DFT results

crystal & system & functional & remark & ω_harm [cm^-1] & ω_harm (D in place of H) [cm^-1] \\
\hline
α-cristobalite SiO2(101) with 4.9 single silanols per nm² & band of the O-H stretch of hydrogen-bonded OH bonded to Si (one mode per cell) at the reacting site after the step O-MoOCl3* + H2O → O-MoOCl2(OH)* + HCl (earlier: MoOCl4 binds at O-H and loses Cl as HCl), 1.6 nm² cell & r²SCAN+rVV10 & such values missed their lab check in r2SCAN+rVV10; the product may have lower forms & 3509 & 2557 \\